Simulation summary

compound & space group & functional & result & lab value \\
\hline
SrZn2SbAs & P3m1 & HSE06 & calculated smallest valence-to-conduction band separation at the same k-point 0.14 eV & - \\
ZrNa$_2$Cs$_3$As$_3$ & C2/m & PBE & calculated smallest valence-to-conduction band separation at the same k-point 1.08 eV & - \\
Sr2ICl3 & P3m1 & HSE06+D3 & calculated smallest valence-to-conduction band separation at the same k-point 5.60 eV; D$_{calc}$ 3.59 g/cm³; E$_{hull}$ (compound itself excluded from the hull) 63 meV atom⁻¹ & - \\
V$_2$MnS$_4$ & C2/m & r2SCAN & calculated smallest valence-to-conduction band separation at the same k-point 0.47 eV & - \\
SnSrRaO$_4$ & C2/m & r2SCAN & calculated smallest valence-to-conduction band separation at the same k-point 3.14 eV & - \\
ScAsO$_3$ & R-3 & HSE06 & calculated smallest valence-to-conduction band separation at the same k-point 4.76 eV & - \\
β-Y2Si2O7 & C2/m & HSE06 & calculated smallest valence-to-conduction band separation at the same k-point 6.60 eV & - \\
KSb$_2$ & C2/m & HSE06 & calculated smallest valence-to-conduction band separation at the same k-point 1.00 eV & - \\
Hg$_3$TeI$_4$ & P1 & HSE06 & calculated smallest valence-to-conduction band separation at the same k-point 2.14 eV; D$_{calc}$ 6.00 g/cm³; E$_{hull}$ (compound itself excluded from the hull) 4 meV atom⁻¹ & Hg3TeI4 (cubic, F-43m): density 7.03 g/cm³ (experimental; cell contents Hg2.48Te0.8I3.20) \\
CoCuCs$_3$O$_5$ & P1 & r2SCAN & calculated smallest valence-to-conduction band separation at the same k-point 1.09 eV & - \\
Lu$_2$NbO$_6$H & P1 & HSE06 & calculated smallest valence-to-conduction band separation at the same k-point 5.42 eV & - \\
Sr$_2$Ge$_3$O$_8$ & P-1 & HSE06 & calculated smallest valence-to-conduction band separation at the same k-point 5.20 eV; D$_{calc}$ 5.14 g/cm³; E$_{hull}$ (compound itself excluded from the hull) 33 meV atom⁻¹ & - \\